TlPb5Cl11 [C2/m] | r2SCAN+rVV10 | electron occupation of the 6s subshell per thallium atom 2.0 | thallium 6s band centre (filled states only, valence band top at zero) -3.74 eV | electron occupation of the 6p subshell per thallium atom 0.6 | electron occupation of the 6s subshell per lead atom 2.0 | lead 6s band centre (filled states only, valence band top at zero) -5.98 eV | electron occupation of the 6p subshell per lead atom 1.2
Y4ZnAl12 [Im-3m] | r2SCAN meta-GGA | real part of the dielectric function at 633 nm -4.6 | imaginary part of the relative permittivity at 633 nm 36